Calculated properties

## chromium gallium carbide MAX phase (P63/mmc), Cr-site Be (BeCr), substitution level 1/16
MACE-MPA-0 (machine-learned potential) results
substitution energy: 1.01 eV

## MgSb4Te7 (P-3m1), neutral Sb vacancy (site 1 of 2), 48-atom cell, from the pure elements
DFT-LDA results
remark: doubtful: it includes the strain energy of another functional's geometry
formation energy: 2.09 eV

## InZnZr2(110) surface (Pmmm), slab thickness = 5.0 Å
GGA-PBEsol results
surface energy: 1.60 J/m2

## Sc6PtSn2 (P31m), neutral Sc vacancy (13-fold site), 27-atom cell, from the pure elements
HSE06 hybrid DFT results
remark: doubtful: it includes the strain energy of another functional's geometry
formation energy: 1.80 eV